Simulation summary

Task: estimate the DFT (r2SCAN) result for a neutral C-on-Zr antisite defect in rhombohedral ZrSiC2 [R3m] (+3.6% biaxial strain in the (0001) plane of the ordered structure, 28-atom supercell, referenced to the pure elements) (remark: doubtful: it includes the strain energy of another functional's geometry).
Answer: defect formation energy 4.67 eV

Task: estimate the PW91 result for a sheet of NiSnBr6 [R3] (2 layers).
Answer: largest spin moment on one atom 1.392 μB

Task: estimate the WC result for a neutral Al-on-Cu antisite in Ti2CuAl [Pmmm] (32-atom cell).
Answer: density of states within about 0.4 eV of the Fermi level 0.899 states/eV per atom

Task: estimate the DFT (LDA) result for a neutral Mn vacancy in LiMgPdSn-type MnFeCoSi (cell size N_atoms = 32).
Answer: mean outward shift of the defect site's first shell of neighbours -0.080 Å and largest shift of a host atom 0.092 Å

Q: What does DFT-PBEsol give for the (110) surface of tetragonal SiS2 [I-42d] (9.7 Å film)?
A: The calculated band gap is 2.39 eV.

Task: estimate the DFT (r2SCAN) result for AgSnSe2 [R-3m].
Answer: density of states within about 0.4 eV of the Fermi level 0.256 states/eV per atom

Task: estimate the PW91 result for the (11-20) surface of Al2BAs3 [P3m1] (7.7 Å film).
Answer: electron affinity 4.19 eV

Q: What does DFT (r2SCAN) give for an As atom occupying a S lattice site (next to 3 Mo) in hexagonal TaMoS4 [P-6m2] (site fraction 1/36) (remark: doubtful: it includes the strain energy of another functional's geometry)?
A: The substitution energy is 1.89 eV.